formula; system; theory; result
the second transition state in the aqueous oxidation of the Si-H bond of Si(CH3)3-H (a cluster model of hydrogen-rich SiC or SiCO) by HO2⁻; "3 further explicit waters, etchant at 1 mol/L, multistep oxidation; at this point: Si-H breaks"; ωB97M-V/SMD//B3LYP-D4; "Wiberg index of the scissile Si–H bond to the leaving group 0.23; central Si atomic charge (IAO) 1.45 e; IAO-derived partial atomic charge on the H being displaced -0.55 e"
first transition state in the aqueous oxidation of the Si-H bond of Si(SiH3)2F-H (a cluster model of silicon) by peracetic acid with HF; "3 further explicit waters, etchant at 1 mol/L, its parts already together, multistep oxidation; at this point: Si-O forms and H transfer"; ωB97M-V/SMD//B3LYP-D4; "Wiberg index of the scissile Si–H bond to the leaving group 0.90; central Si atomic charge (IAO) 0.73 e; IAO-derived partial atomic charge on the H being displaced -0.16 e; forming-bond Si–O Wiberg index 0.25"
third transition state in the aqueous cleavage of the Si-H bond of Si(OH)3-H by acid hydrolysis with H3O⁺; "3 further explicit waters, etchant at 1 mol/L, associative path; at this point: Si-H breaks and 2 H transfers"; ωB97M-V/SMD//B3LYP-D4; "Wiberg index of the scissile Si–H bond to the leaving group 0.35; central Si atomic charge (IAO) 1.82 e; IAO-derived partial atomic charge on the H being displaced -0.24 e"
first transition state in the aqueous oxidation of the Si-H bond of Si(GeH3)(SiH3)2-H (a cluster model of SiGe) by H2O2; "3 further explicit waters, etchant at 1 mol/L, multistep oxidation; at this point: Si-O forms and 2 H transfers"; ωB97M-V/SMD//B3LYP-D4; "Wiberg index of the scissile Si–H bond to the leaving group 0.90; central Si atomic charge (IAO) 0.33 e; IAO-derived partial atomic charge on the H being displaced -0.14 e; forming-bond Si–O Wiberg index 0.31"